DFT results

Crystal & Space group & Case & Theory & Remark & Formation energy [eV per atom] \\
\hline
CaPtCuGa2 & I-4m2 & - & PET-OMAD-S (machine-learned potential) & - & -0.56 \\
GdY₃C₈ & Immm & - & MACE-MPA-0 (machine-learned potential) & - & -0.28 \\
CaIrAl₃Ga₃ & P4mm & - & SevenNet-0 (machine-learned potential) & - & -0.46 \\
Ta4Rh5 & I4/mmm & - & BEEF-vdW & doubtful: it includes the strain energy of another functional's geometry & -0.47 \\
MnFeAlB₂ & C2/m & - & SevenNet-l3i5 (machine-learned potential) & - & -0.47 \\
Ni6Zn2C & Fm-3m & - & PET-OMat-S (machine-learned potential) & - & -0.19 \\
Hf₂SnSe₆ & C2/m & - & rVV10 & - & -0.92 \\
HfSeTe & F4̄3m & - & HSE06 & doubtful: it includes the strain energy of another functional's geometry & -1.24 \\
CrN₂ & P6̄m2 & - & HSE06 & doubtful: it includes the strain energy of another functional's geometry & 0.02 \\
Cu₃Au₅ & Amm2 & - & PET-MAD-S 1.6 (machine-learned potential) & - & 0.01 \\
Zr₄Ni₈AlGaSb₂ & C2/m & - & SevenNet-l3i5 (machine-learned potential) & - & -0.61 \\
MnFe₅Sn₂ & Amm2 & - & PBEsol & - & 0.02 \\
Ba₂MgGe₂O₇ & P4̄2₁m & - & r2SCAN & - & -2.64 \\
Heusler ScCu₂Al & - & - & rVV10 & doubtful: it includes the strain energy of another functional's geometry & -0.42 \\
Ag₄ZnCdGe₂Se₆Te₂ & Pm & - & PET-OMAD-S (machine-learned potential) & - & -0.19 \\
Ca₄MgAg & P4/mmm & - & optB88-vdW & doubtful: it includes the strain energy of another functional's geometry & -0.16 \\
Ca₂Pd₄InSn & P3̄m1 & - & SevenNet-l3i5 (machine-learned potential) & - & -0.72 \\
AlB4N4P & Cm & - & PBEsol & - & -0.87 \\
PbAl₂ZrO₆ & P3̄m1 & - & PBEsol & - & -2.56 \\
BaYAgSe₃ & Cmcm & - & PBEsol & - & -1.58 \\
SrPb₄Se₄S & Immm & - & PBEsol & - & -0.84 \\
BeAg₂SnTe₄ & I4̄ & - & PET-OMat-S (machine-learned potential) & - & -0.21 \\
PtNi₂CuAl₂ & P4mm & - & PBEsol & - & -0.46 \\
NbW₂S₃Te₃ & Cm & freestanding sheet, 1-layer & r2SCAN & doubtful: it includes the strain energy of another functional's geometry & -0.59 \\
MgZn2N2 & P-3m1 & - & r2SCAN & - & -0.32 \\
PbHgSn2Se4 & Cccm & - & PBEsol & - & -0.37 \\
Hf₃WC₄ & C2/m & - & r2SCAN+SOC & doubtful: it includes the strain energy of another functional's geometry & -0.85 \\
Al10As8BiP & P-4 & - & r2SCAN & - & -0.56 \\
K₂Li₄SbAs & Pmm2 & - & HSE06 & - & -0.66 \\
BaNiGe & P4/nmm & - & BEEF-vdW & doubtful: it includes the strain energy of another functional's geometry & -0.45 \\
Ir₃Se₂Te₄ & C2/m & - & PBEsol & - & -0.32 \\
CdPb₃SSeTe₂ & Fmmm & - & r2SCAN & - & -0.54 \\